{"compound": "F diffusion along the coincidence interface of Ir(111) with O-terminated α-quartz SiO2(0001)", "system": "matched at 13:4 surface cells, rotated by 13.9°, SiO2 strained by -0.4% and -0.4%", "method": "DFT-PBEsol", "remark": "the same calculation in r2SCAN missed its lab check; an idealized interface; metastable, as the host can rebuild around the defect; some host atoms leave their sites in the lowest form; the defect probably lies lower away from the interface", "energy difference between interstitial F and the most stable state of F there [eV]": 0.00}